Sr4GeS5 (space group I4/mmm, No. 139) | PET-OMAD-S (machine-learned potential) | volume per atom 25.3 Å3/atom
TeO2 (space group Fdd2, No. 43), +1% uniaxial strain along [010] | r2SCAN | theoretical VBM–CBM gap 3.54 eV [experiment: unstrained TeO2 (amorphous): optical gap 3.79 eV (UV optical absorption)]
HfTi2O6 (space group Cm, No. 8) | MACE-MPA-0 (machine-learned potential) (remark: without LO-TO splitting) | highest Γ-point phonon frequency 743 cm⁻¹
MgTaVO2F8 (space group Cm, No. 8) | rVV10 | VRH shear modulus G 9.45 GPa | VRH Young's modulus 25.34 GPa | Hill-averaged Poisson ratio 0.341